Computed values

GeSi15 [No. 8], neutral silicon vacancy (VSi) (site 8 of 15), calculated in a cell of 48 atoms / PBEsol / theoretical gap between filled and empty levels: 0.000 eV
Pb2SSe [P4/mmm] / vdW-DF-cx / theoretical gap between filled and empty levels: 0.118 eV